MEAM (force field) run on MnFe7 [Im-3m] finished: bulk modulus K = 169 GPa
r2SCAN meta-GGA run on Cd3ZnSe3Te [Pmm2] finished: bulk modulus K = 52 GPa